Simulation summary

According to r2SCAN, C1b MnPtSb (110) has a work function of 4.60 eV.
At the r2SCAN+rVV10 level, CdIn2Se4 (space group I-42m) shows a net moment of 0.00 μB per atom.